Computed values

RPBE ΔSCF on r2SCAN+rVV10 geometries gives a C atom (bonded to H and 2 C; one of 5 alike) of intact adsorbed aniline on uncovered (111) face of CoSi2 with a terminal silicon–cobalt–silicon trilayer (surface coverage 0.91 nm⁻²) (remark: not checked against measurements) a core-level C 1s binding-energy shift (relative to C bonded to H and 2 C in gaseous aniline, a mean over 5 such atoms, after adding the adsorbate-free surface's work function) of -0.32 eV.
r2SCAN ΔSCF on r2SCAN+rVV10 geometries gives a C atom (in C4H10AlO; bonded to 3 H and C; one of 2 alike) of the adsorbed product of the step AlMe2(OiPr) → AlMe(OiPr)* + Me* on uncovered (111) face of copper (surface coverage 1.14 nm⁻²) (remark: not checked against measurements; the product may have lower forms) a core-level C 1s binding-energy shift (relative to C bonded to 3 H and C in gaseous AlMe2(OiPr), after adding the adsorbate-free surface's work function) of -0.78 eV, an initial-state part of the C 1s shift (relative to C bonded to 3 H and C in gaseous AlMe2(OiPr), after adding the adsorbate-free surface's work function) of 1.11 eV and a final-state (screening) part of the C 1s shift (relative to C bonded to 3 H and C in gaseous AlMe2(OiPr), after adding the adsorbate-free surface's work function) of -1.89 eV.
HSE06 ΔSCF on r2SCAN+rVV10 geometries gives a C atom (bonded to 3 F and C; one of 2 alike) of intact adsorbed hexafluoroacetylacetone (enol) on Ge(100)-p(2×2) (clean, buckled dimers) (surface coverage 0.78 nm⁻²) (remark: not checked against measurements; less sure, as electrons probably drifted into a level that the hole pulls down) a C 1s binding energy shift referenced to gas-phase 1,1,1,5,5,5-hexafluoro-2,4-pentanedione (C bonded to 3 F and C), mean over 2 such atoms of -2.48 eV.
HSE06 ΔSCF on r2SCAN+rVV10 geometries gives a C atom (in a molecule with no bond to the surface; bonded to 3 H and Si; one of 3 alike) of intact adsorbed SiMe3(NMe2) on hydroxyl-covered (0001) face of alpha-Al2O3 bearing 15.3 bridged OH groups per square nanometre (surface coverage 0.73 nm⁻²) (remark: not checked against measurements) a C 1s binding energy shift vs. C bound to 3 H and Si in gas-phase DMATMS of -0.80 eV.
r2SCAN ΔSCF on r2SCAN+rVV10 geometries gives a C atom (in C6H17N2OZr; bonded to 3 H and N; one of 2 alike) of the adsorbed product of the step O-Zr(NEtMe)3* + H2O → O-Zr(NEtMe)2(OH)* + HNEtMe (earlier: Zr(NEtMe)4 binds at O-H and loses NEtMe as HNEtMe) on amorphous InGaZnO4 with a surface OH density of 6.9 nm⁻² (surface coverage 0.86 nm⁻²) (remark: not checked against measurements; one small patch, and a learned potential made the glass; the surface is metastable, as it has a lower form; the product may have lower forms) a ΔBE C 1s vs. isolated Zr(NEtMe)4 molecule (C bonded to 3 H and N, 4-atom average) of -0.30 eV, an initial-state part of the C 1s shift (relative to C bonded to 3 H and N in gaseous Zr(NEtMe)4, a mean over 4 such atoms) of 0.55 eV and a final-state (screening) part of the C 1s shift (relative to C bonded to 3 H and N in gaseous Zr(NEtMe)4, a mean over 4 such atoms) of -0.85 eV.
PBEsol ΔSCF on r2SCAN geometries gives Co_i in 4H-silicon carbide (4H polytype, charge -1, atom: C with 4 Si at 1.87 to 1.89 Å, 4.8 Å from the defect) (remark: such values missed their lab check) a C 1s core-level shift relative to the same site in the perfect crystal of -0.37 eV and a C 1s core-level shift with respect to the site-averaged pristine bulk value of -0.34 eV.
r2SCAN ΔSCF on r2SCAN+rVV10 geometries predicts that a C atom (bonded to 3 H and N; one of 6 alike) of intact adsorbed ZrCp(NMe2)3 on uncovered (110) face of molybdenum (surface coverage 0.89 nm⁻²) (remark: not checked against measurements) has a C 1s BE shift (adsorbate-free surface WF added, ref. C bonded to 3 H and N in ZrCp(NMe2)3 gas) of -0.50 eV.
r2SCAN ΔSCF on r2SCAN+rVV10 geometries gives a C atom (bonded to H, 2 C and Mg; one of 2 alike) of intact adsorbed MgCp2 on clean anatase-TiO2(101) slab (surface coverage 0.86 nm⁻²) (remark: not checked against measurements; partly dissociated, with a bond stretched by over 18%) a C 1s binding energy minus that of C bonded to H, 2 C and Mg in gaseous MgCp2 of -1.16 eV, a ΔEIS(C 1s) vs. C bonded to H, 2 C and Mg in gaseous MgCp2 of 0.31 eV and a final-state effect on the C 1s BE shift, referenced to C bonded to H, 2 C and Mg in the gas-phase MgCp2 molecule of -1.47 eV.
RPBE ΔSCF on r2SCAN+rVV10 geometries gives a C atom (bonded to 3 C) of intact adsorbed Pt(MeCp)Me3 on bare cubic TaN(100), distorted (coverage 0.65 per nm²) (remark: not checked against measurements; the thin slab distorts; the surface is metastable, as it has a lower form; partly dissociated, with a bond stretched by over 18%; the slab is probably too thin, so it may be 0.4 eV off) a core-level C 1s binding-energy shift (relative to C bonded to 3 C and Pt in gaseous Pt(MeCp)Me3, after adding the adsorbate-free surface's work function) of -2.71 eV.
HSE06 ΔSCF on r2SCAN+rVV10 geometries predicts that a C atom (in C4H12NSi; bonded to 2 H, N and C; one of 2 alike) of the adsorbed product of the step O-H* + SiH2(NEt2)2 → O-SiH2(NEt2)* + HNEt2 on hydroxylated monoclinic HfO2(-111), with 2.3 terminal OH and 2.3 bridging OH per nm² (coverage 0.76 per nm²) (remark: not checked against measurements; the product may have lower forms) has a ΔEB C 1s (ref. C bonded to 2 H, N and C in gaseous BDEAS) of -0.72 eV.
HSE06 ΔSCF on r2SCAN+rVV10 geometries predicts that a C atom (in CH3; bonded to 3 H, and to Si of the surface) of reacted Pt(MeCp)Me3 (split into C8H13Pt (on Ge and Si) and CH3 (on Si)) on (100)-oriented Si0.5Ge0.5 with a bare surface (tilted dimers, p(2×2) superstructure) (surface coverage 0.82 nm⁻²) (remark: not checked against measurements; one random arrangement of the alloy; other products may be lower) has a core-level C 1s binding-energy shift (relative to C bonded to 3 H and Pt in gaseous Pt(MeCp)Me3) of -0.47 eV.
PBEsol ΔSCF on r2SCAN+rVV10 geometries gives a C atom (in a molecule with no bond to the surface; bonded to 2 H and 2 C) of intact adsorbed (2,4-dimethylpentadienyl)(ethylcyclopentadienyl)ruthenium on β-Si3N4(0001) termination carrying 6.0 NH2 + 6.0 NH per nm² (surface coverage 0.67 nm⁻²) (remark: not checked against measurements) a core-level C 1s binding-energy shift (relative to C bonded to 2 H and 2 C in gaseous Ru(EtCp)(dmpd)) of -0.73 eV.
RPBE ΔSCF on r2SCAN+rVV10 geometries predicts that a C atom (in C7H9Ru; bonded to H, 2 C and Ru; one of 4 alike) of the adsorbed product of the step Ru(EtCp)2 → Ru(EtCp)* + EtCp* on (111) surface of iridium with 25% of its fcc hollows occupied by oxygen in a 2×2 superstructure (surface coverage 0.98 nm⁻²) (remark: not checked against measurements; the product may have lower forms) has a core-level C 1s binding-energy shift (relative to C bonded to H, 2 C and Ru in gaseous Ru(EtCp)2, the lower in binding energy of 2 such, after adding the adsorbate-free surface's work function) of 0.12 eV.
PBEsol ΔSCF on r2SCAN+rVV10 geometries predicts that a C atom (bonded to H and 2 C, and to W of the surface; one of 2 alike) of intact adsorbed benzotriazole on uncovered (110) face of tungsten (surface coverage 0.88 nm⁻²) (remark: not checked against measurements) has a core-level C 1s binding-energy shift (relative to C bonded to H and 2 C in gaseous benzotriazole, a mean over 2 such atoms, after adding the adsorbate-free surface's work function) of -1.62 eV.
PBEsol ΔSCF on r2SCAN+rVV10 geometries predicts that a C atom (in a molecule with no bond to the surface; bonded to 3 H and Al; one of 2 alike) of intact adsorbed AlMe2(OiPr) on Ru(0001), with a full layer of H in fcc hollows (coverage 0.99 per nm²) (remark: not checked against measurements; at best metastable, as a reacted form is lower) has a ΔBE (C 1s, adsorbate-free surface WF added) vs. C bonded to 3 H and Al in the gas-phase DMAI monomer, AlMe2(OiPr) of -1.64 eV.
RPBE ΔSCF on r2SCAN+rVV10 geometries predicts that a C atom (bonded to H, C and Co, and to 2 Rh of the surface) of intact adsorbed dicobalt hexacarbonyl tert-butylacetylene on uncovered (111) face of rhodium (surface coverage 1.01 nm⁻²) (remark: not checked against measurements; partly dissociated, with a bond stretched by over 18%; at best metastable, as a reacted form is lower) has a core-level C 1s binding-energy shift (relative to C bonded to H, C and 2 Co in gaseous CCTBA, after adding the adsorbate-free surface's work function) of -1.07 eV.
HSE06 ΔSCF on r2SCAN+rVV10 geometries gives a C atom (bonded to 3 H and O; one of 4 alike) of intact adsorbed Hf(OMe)4 on amorphous SiO2 with 4.1 F per nm² (coverage 0.69 per nm²) (remark: not checked against measurements; one small patch, and a learned potential made the glass; the surface is metastable, as it has a lower form; at best metastable, as a reacted form is lower) a C 1s core-electron binding energy shift (ΔCEBE) from C bonded to 3 H and O in an isolated Hf(OMe)4 molecule of 0.39 eV.
HSE06 ΔSCF on r2SCAN+rVV10 geometries predicts that a C atom (bonded to 3 H and Si) of intact adsorbed SiMe3Cl on AlN(0001), with three F for every four top Al atoms (coverage 1.00 per nm²) (remark: not checked against measurements; the slab has an unscreened polarization field; at best metastable, as a reacted form is lower; a bond of the surface opens) has a ΔEB(C 1s) relative to C bound to one Si and 3 H in gaseous (CH3)3SiCl of 0.61 eV.
PBEsol ΔSCF on r2SCAN+rVV10 geometries predicts that a C atom (in C7H10NZr; bonded to 2 H, N and Zr) of the adsorbed product of the step O-Zr(C5H5)(NMe2)2* → O-Zr(C5H5)(NMeCH2)* + HNMe2 (earlier: ZrCp(NMe2)3 binds at O-H and loses NMe2 as HNMe2) on (-111)-oriented monoclinic ZrO2 after surface hydroxylation (4.5 × 10¹⁴ OH/cm² in bridging sites) (surface coverage 0.75 nm⁻²) (remark: not checked against measurements; the product may have lower forms) has a XPS chemical shift of C 1s relative to carbon bonded to 3 H and N in gaseous cyclopentadienyl tris(dimethylamino)zirconium of -2.65 eV.
PBEsol ΔSCF on r2SCAN geometries predicts that Se_As–C_As in zinc-blende gallium arsenide (charge 0, atom: C with 4 Ga at 2.02 to 2.06 Å, part of the defect) (remark: such values missed their lab check; one k-point can split like atoms by about 0.3 eV) has a C 1s XPS chemical shift vs. C on the As site (q = -1) of 0.27 eV.
RPBE ΔSCF on r2SCAN+rVV10 geometries predicts that a C atom (in C10H24N3W; bonded to N and 3 C; one of 2 alike) of the adsorbed product of the step W(NtBu)2(NMe2)2 → W(NtBu)2(NMe2)* + NMe2* on clean TiN(100) slab (surface coverage 0.86 nm⁻²) (remark: not checked against measurements; the product may have lower forms; the hole is probably overscreened in this small cell; a charge-transfer final state, so the main line may lie higher) has a core-level C 1s binding-energy shift (relative to C bonded to N and 3 C in gaseous W(NtBu)2(NMe2)2, after adding the adsorbate-free surface's work function) of -1.52 eV.
PBEsol ΔSCF on r2SCAN+rVV10 geometries predicts that a C atom (bonded to O and Mo; one of 5 alike) of intact adsorbed Mo(CO)6 on clean GaN(10-10) slab (surface coverage 1.01 nm⁻²) (remark: not checked against measurements; less sure, as electrons probably drifted into a level that the hole pulls down) has a core-level C 1s binding-energy shift relative to C bonded to O and Mo in gaseous hexacarbonylmolybdenum of -1.41 eV.
RPBE ΔSCF on r2SCAN+rVV10 geometries gives a C atom (in C4H12NSi; bonded to 3 H and Si) of reacted SiMe2(NMe2)2 (split into C4H12NSi (on Ta), C2H5N (on Ta) and H (on Ta)) on uncovered (110) face of tantalum (surface coverage 0.81 nm⁻²) (remark: not checked against measurements; other products may be lower) a vacuum-referenced C 1s binding-energy shift (work function of the adsorbate-free surface added) vs. gas-phase SiMe2(NMe2)2 (C bonded to 3 H and Si) of -0.69 eV.
r2SCAN ΔSCF on r2SCAN+rVV10 geometries predicts that a C atom (in C3H8N; bonded to 3 H and N) of reacted Ti(NEtMe)4 (split into C9H24N3Ti (on Si and Ti) and C3H8N (on Ti)) on bare (001) surface of C54-TiSi2 (surface coverage 0.64 nm⁻²) (remark: not checked against measurements; the thin slab distorts; the surface is metastable, as it has a lower form; other products may be lower) has a core-level C 1s binding-energy shift (relative to C bonded to 3 H and N in gaseous Ti(NEtMe)4, a mean over 4 such atoms, after adding the adsorbate-free surface's work function) of -1.71 eV, an initial-state part of the C 1s shift (relative to C bonded to 3 H and N in gaseous Ti(NEtMe)4, a mean over 4 such atoms, after adding the adsorbate-free surface's work function) of 0.31 eV and a final-state (screening) part of the C 1s shift (relative to C bonded to 3 H and N in gaseous Ti(NEtMe)4, a mean over 4 such atoms, after adding the adsorbate-free surface's work function) of -2.02 eV.
PBEsol ΔSCF on HSE06 geometries predicts that a C atom (bonded to 3 Si at 1.77 to 1.78 Å; 2.1 Å from the defect's centre; 5.7 Å into the 4H-SiC from the interface at the C face (000-1) of 4H-SiC) (the lower in binding energy of 2 such) at a Si vacancy (charge -3; spin moment 1 μB; 6.4 Å into the 4H-SiC from the interface at the C face (000-1) of 4H-SiC) in a stack of SiO2 on polar 4H-SiC surfaces (remark: atoms' shifts narrowly missed their lab check; one small model of the interface; the mean of any spin-split line) has an EB(C 1s) − ⟨EB⟩(C 1s inside defect-free 4H-SiC) of -2.86 eV.
PBEsol ΔSCF on r2SCAN+rVV10 geometries gives a C atom (in C2H6Al; bonded to 3 H and Al; C-Al 1.96 Å) of reacted AlMe3 (split into C2H6Al (on O) and CH3 (on Zn)) on hydroxylated wurtzite ZnO(0001), with 5.6 bridging OH per nm² (coverage 0.92 per nm²) (remark: not checked against measurements; the slab has an unscreened polarization field; other products may be lower) a C 1s binding energy shift relative to C bonded to 3 H and Al in gas-phase trimethylaluminum of -2.96 eV.
r2SCAN ΔSCF on r2SCAN+rVV10 geometries predicts that a C atom (in CH3; bonded to 3 H, and to Si of the surface) of reacted AlMeCl2 (split into AlCl3 (with Cl from the slab, with no bond to the surface) and CH3 (on Si)) on Cl–Si(100)(2×1) with one Si–Cl bond per dimer atom (surface coverage 0.85 nm⁻²) (remark: not checked against measurements; other products may be lower) has a core-level C 1s binding-energy shift (relative to C bonded to 3 H and Al in gaseous AlMeCl2) of -0.73 eV, an initial-state part of the C 1s shift (relative to C bonded to 3 H and Al in gaseous AlMeCl2) of 1.39 eV and a final-state (screening) part of the C 1s shift (relative to C bonded to 3 H and Al in gaseous AlMeCl2) of -2.12 eV.
r2SCAN ΔSCF on r2SCAN+rVV10 geometries predicts that a C atom (in a molecule with no bond to the surface; bonded to 3 H and N; C-N 1.45 Å; one of 2 alike) of intact adsorbed Ta(NMe2)5 on clean NiAl(110) slab (surface coverage 1.08 nm⁻²) (remark: not checked against measurements; the hole is probably overscreened in this small cell; a charge-transfer final state, so the main line may lie higher) has a C 1s XPS chemical shift vs. C bonded to 3 H and N in gas-phase Ta[N(CH3)2]5 (adsorbate-free surface work function added) of 0.71 eV and a final-state (screening) part of the C 1s shift (relative to C bonded to 3 H and N in gaseous Ta(NMe2)5, after adding the adsorbate-free surface's work function) of -0.38 eV.
PBEsol ΔSCF on r2SCAN+rVV10 geometries predicts that a C atom (in C7H10Pt; bonded to H and 2 C; one of 2 alike) of reacted Pt(MeCp)Me3 (split into C7H10Pt (on Co) and 2 × CH3 (on Co)) on uncovered (0001) face of cobalt (surface coverage 1.19 nm⁻²) (remark: not checked against measurements; other products may be lower) has a core-level C 1s binding-energy shift (relative to C bonded to H, 2 C and Pt in gaseous Pt(MeCp)Me3, a mean over 4 such atoms, after adding the adsorbate-free surface's work function) of -1.35 eV.
r2SCAN ΔSCF on r2SCAN+rVV10 geometries predicts that a C atom (bonded to H and 2 C, and to Ni of the surface; one of 2 alike) of intact adsorbed aniline on bare NiSi(010), in the setting Pnma, whose b is the shortest axis (coverage 0.89 per nm²) (remark: not checked against measurements; the thin slab distorts; the surface is metastable, as it has a lower form) has a core-level C 1s binding-energy shift (relative to C bonded to H and 2 C in gaseous aniline, a mean over 2 such atoms, after adding the adsorbate-free surface's work function) of -0.72 eV, an initial-state part of the C 1s shift (relative to C bonded to H and 2 C in gaseous aniline, a mean over 2 such atoms, after adding the adsorbate-free surface's work function) of 2.00 eV and a final-state (screening) part of the C 1s shift (relative to C bonded to H and 2 C in gaseous aniline, a mean over 2 such atoms, after adding the adsorbate-free surface's work function) of -2.72 eV.
r2SCAN ΔSCF on r2SCAN+rVV10 geometries gives a C atom (in C2H5S; bonded to 2 H, C and S) of reacted EtSH (split into C2H5S (on Y) and H (on O)) on hydroxylated cubic bixbyite Y2O3(111) (3.1 bridging OH/nm²) (surface coverage 0.52 nm⁻²) (remark: not checked against measurements; other products may be lower) a C 1s core-level shift vs. C bonded to 2 H, C and S in gas-phase EtSH of -2.24 eV, an initial-state part of the C 1s shift (relative to C bonded to 2 H, C and S in gaseous EtSH) of -0.80 eV and a final-state (screening) part of the C 1s shift (relative to C bonded to 2 H, C and S in gaseous EtSH) of -1.44 eV.
PBEsol ΔSCF on r2SCAN+rVV10 geometries gives a C atom (in C5H7O2; bonded to H and 2 C) of reacted acetylacetone (enol) (split into C5H7O2 (on La) and H (on O)) on hydroxyl-terminated hexagonal La2O3(0001) with a surface OH density of 10.0 nm⁻² (surface coverage 0.83 nm⁻²) (remark: not checked against measurements; one of several forms of this termination; the surface is metastable, as it has a lower form; other products may be lower; a little less sure, as it converged slowly) a BE(C 1s) − BE(C 1s of C bonded to H and 2 C in Hacac gas) of -2.05 eV.